First-principles data

Cu4Al in P-3m1 by MACE-MPA-0 (machine-learned potential) => atomic volume 12.6 Å³/atom
trigonal Al$_{6}$RhGe$_{2}$ in P31m, neutral Rh$_{Ge}$ center, relative to the pure elements, supercell of 54 atoms by PBEsol => E$_{f}$ -2.14 eV
trigonal ZnHgSeTe in P3m1, (11$\bar{2}$0) facet, 10.7 Å thin film by r²SCAN => E$_{vac}$ − E$_{CBM}$ 4.27 eV
trigonal Sn$_{3}$GeSSe$_{7}$ in P3m1, neutral V$_{Sn}$ center (site 1 of 3), simulation box of 48 atoms by r2SCAN+D3(BJ) => mean outward NN displacement Δr around the defect -0.391 Å, largest host-atom relaxation distance 2.172 Å
hexagonal Al$_{3}$CuZr$_{3}$Ge$_{2}$ in P$\bar{6}$2m, neutral V$_{Al}$ center, simulation box of 27 atoms by TM => density of states N(E) averaged over approximately E$_{F}$ ± 0.4 eV 0.518 states/eV per atom
Zr5AgSn3 in P63/mcm by PET-MAD-S 1.6 (machine-learned potential) => Hill-averaged shear modulus G$_{H}$ 55.63 GPa, modulus of elasticity (Hill average) 140.6 GPa, C11 193.0 GPa, C12 71.91 GPa, C13 48.79 GPa, C33 171.1 GPa
Rh5Al in Cmmm, (100) surface, 11.3 Å film by PBEsol => workfunction 5.02 eV
Ni3Ag3Sn2 in R-3m, (11-20) surface, 8.7 Å film by r²SCAN => mean nearest-neighbour (NN) spacing 2.580 Å, film thickness (nucleus to nucleus) 7.208 Å, shortest interatomic distance d$_{min}$ 2.464 Å